Computed values

PBE0-D3(BJ) predicts that the gas-phase reaction Si(allyl)(OMe)3 → Si(OMe)3 + allyl has a smallest Si-C interatomic distance to the leaving ligand in the reactant of 1.864 Å, a d_max(Si-C) to the leaving ligand in the reactant of 3.747 Å, a sum of Wiberg-Mayer bond orders to the leaving ligand of 0.81, a relaxed force constant of the bond that breaks of 287 N/m, an atoms-in-molecules (AIM) charge on the leaving ligand in the reactant of -0.70 e and an electronic dissociation energy to unrelaxed fragments of 401 kJ mol⁻¹.

PBE0-D3(BJ) gives the gas-phase reaction SiCp(OMe)3 → Si(OMe)3 + Cp a smallest Si-C interatomic distance to the leaving ligand in the reactant of 1.884 Å, a d_max(Si-C) to the leaving ligand in the reactant of 3.571 Å, a sum of Wiberg-Mayer bond orders to the leaving ligand of 0.82, a relaxed force constant of the bond that breaks of 254 N/m, an atoms-in-molecules (AIM) charge on the leaving ligand in the reactant of -0.70 e and an electronic dissociation energy to unrelaxed fragments of 396 kJ mol⁻¹.

PBE0-D3(BJ) predicts that the gas-phase reaction SiCpCl3 → SiCl3 + Cp has a smallest Si-C interatomic distance to the leaving ligand in the reactant of 1.872 Å, a d_max(Si-C) to the leaving ligand in the reactant of 3.561 Å, a sum of Wiberg-Mayer bond orders to the leaving ligand of 0.89, a relaxed force constant of the bond that breaks of 263 N/m, an atoms-in-molecules (AIM) charge on the leaving ligand in the reactant of -0.63 e and an electronic dissociation energy to unrelaxed fragments of 374 kJ mol⁻¹.